[HSE06] La2Ag2Al3 [C2/m, no. 12], Si substitutional on Al (5-fold site), 1 out of 12: substitution energy = -0.2 eV
[MACE-MPA-0 (machine-learned potential)] In2Al3P5 [C2, no. 5], Ge substitutional on In, 1 out of 6: substitution energy = 1.0 eV